Computed values

Within HSE06, Ba2HfTiO6 (Fm-3m) is found to have a magnetic moment of 0.00 μB/atom.
Within r²SCAN, Sc2AsSe (C2/m) is found to have a magnetic moment of 0.00 μB/atom.
Within r²SCAN, CaNb2O6 (P21/c) is found to have a magnetic moment of 0.00 μB/atom.
Within r²SCAN, cubic Ti3NbN4 (Pm-3m, cubic) is found to have a magnetic moment of 0.00 μB/atom.
Within r2SCAN+rVV10, orthorhombic CsNa2P (Pmmn, orthorhombic) is found to have a magnetic moment of 0.00 μB/atom.
orthorhombic Sc4Se3S (Cmmm, orthorhombic) was studied in PBEsol, where its magnetic moment equals 0.00 μB/atom.
Y3Ni3Sb4 (I-43d) was studied in r2SCAN+rVV10, where its magnetic moment equals 0.00 μB/atom.
Ca2VO4 (I4/mmm) was studied in r²SCAN (remark: the magnetic order is undecided), where its magnetic moment equals 0.14 μB/atom.
Within r²SCAN, rhombohedral In3AsS3 (R3m, rhombohedral) is found to have a magnetic moment of 0.00 μB/atom.
Within HSE06, monoclinic SrNb6O16 (Cm, monoclinic) is found to have a magnetic moment of 0.00 μB/atom.
Ca4Ti4O11 (P1) was studied in r2SCAN+U, where its magnetic moment equals 0.00 μB/atom.
Within HSE06+D3, orthorhombic Y2SeS2 (Immm, orthorhombic) is found to have a magnetic moment of 0.00 μB/atom.